Computed values

| crystal | space group | case | method | cleavage energy [J/m²] |
|---|---|---|---|---|
| orthorhombic zirconium fluoride | Ccce, orthorhombic | free-standing 2D crystal, 2L | r²SCAN+D3(BJ) | 0.3 |
| rhombohedral silicon monophosphide | R-3m, rhombohedral | free-standing 2D crystal, 3L | DFT (LDA) | 0.2 |